Calculated properties

Formula	Space group	Case	Method	Result
tetragonal GaInTe2	P4/mmm	-	r2SCAN meta-GGA	unit-cell parameter a 4.268 Å; lattice parameter c 6.141 Å
WP	I41md	S substituting for P, 1 in 18	GGA-PBEsol	unit-cell parameter a 3.208 Å; lattice parameter c 11.12 Å; mean distance between the dopant and its 6 nearest neighbours 2.453 Å; ΔV_atom/V_atom -0.031 %
GaAl4P4As	Cm	Si substituting for P (site 2 of 4), 1 in 12	GGA-PBE	unit-cell parameter a 13.07 Å; cell length b 3.927 Å; lattice parameter c 9.641 Å; mean distance between the dopant and its 4 nearest neighbours 2.428 Å; ΔV_atom/V_atom 0.912 %
trigonal Zn5CdO6	P3m1	-	GGA-PBE	unit-cell parameter a 3.331 Å; lattice parameter c 16.36 Å
orthorhombic Al2GaScN4	Pmm2	Cd substitutional on Al (site 3 of 4), 25% Cd	GGA-PBEsol	unit-cell parameter a 4.299 Å; cell length b 4.311 Å; lattice parameter c 8.657 Å; mean distance between the dopant and its 6 nearest neighbours 2.239 Å; ΔV_atom/V_atom 6.433 %
NaLiGeTeO6	R3	V substituting for Ge, 1 in 4	r2SCAN meta-GGA	unit-cell parameter a 5.087 Å; lattice parameter c 15.33 Å; mean distance between the dopant and its 6 nearest neighbours 1.939 Å; ΔV_atom/V_atom 0.424 %
monoclinic Ca2Sr3O5	C2/m	-	DFT-LDA	unit-cell parameter a 11.55 Å; cell length b 3.486 Å; lattice parameter c 8.565 Å; volumetric mass density 4.687 g/cm^3; ⟨dNN⟩ 2.409 Å; interaxial angle β in the conventional cell 119.6 degrees
tetragonal BiLa4Sb	I4mm	-	GGA-PBE	unit-cell parameter a 4.691 Å; lattice parameter c 18.39 Å